Computed values

* H interstitial defect in amorphous InGaZnO4, in charge state -1, bonded as H–O(Ga)2 with O–Ga distances 1.95, 1.95 Å, next O 2.19 Å from H: r²SCAN (remark: a learned potential made the glass; this method's wavenumbers just missed their lab check) O-H stretching mode frequency (harmonic) 3566 1/cm, bond length d(O-H) 0.976 angstrom, net Bader charge of H 0.61 e